r2SCAN ΔSCF predicts that an In atom (neighbours O at 2.09, 2.09, 2.15, 2.17 and 2.23 Å; nearest metal Ga at 3.20 Å; 2.42 Å from the defect) at interstitial H (charge +1; as a hydroxyl; nearest metals In at 2.4 Å, In at 2.6 Å, Ga at 2.9 Å, In at 3.0 Å and Ga at 3.1 Å) in amorphous InGaZnO₄ (remark: not checked against measurements; a learned potential made the glass; without the cell's charged background, about 0.2 eV higher per unit of positive charge) has a core-level In 3d binding-energy shift (relative to its element's mean in the defect-free film) of 0.47 eV.